Simulation summary

[r²SCAN+rVV10 with HSE06 band edges] P2/c scandium niobate (111̄)/Immm RbO(011): VBM of ScNbO₄ relative to RbO = -3.87 eV, CBM of ScNbO₄ relative to RbO = -2.23 eV